{"formula": "Fe2Ga2S5", "sg": "P-3m1", "case": "sheet, 2 layers", "xc": "HSE06", "remark": "not the ground state", "largest single-site spin moment (m_max) [μ_B]": 3.626}
{"formula": "Ni7Sn intermetallic", "sg": "P-6m2", "case": "gold substitutional on nickel (Au_Ni) (site 1 of 3), 1 out of 21", "xc": "r2SCAN", "mean density of states in a window of roughly ±0.4 eV centred on E_F [states/eV per atom]": 1.058, "spin polarization near the Fermi level [%]": -60.54, "total magnetization of the cell [μ_B]": 9.934, "largest single-site spin moment (m_max) [μ_B]": 0.855}
{"formula": "Zr3Ti3Ta2N2 (zirconium titanium tantalum nitride)", "sg": "Fmmm", "xc": "r2SCAN+SOC", "remark": "doubtful: the cell and its end members may not have kept one structure", "mixing enthalpy with respect to Pm-3m Ti3TaN and Pm-3m Zr3TaN [meV/atom]": 23.82}
{"formula": "Sc3TiIr4", "sg": "P4/mmm", "xc": "PET-MAD-S 1.6 (machine-learned potential)", "remark": "without LO-TO splitting", "maximum zone-center phonon frequency (no LO-TO splitting) [cm-1]": 346}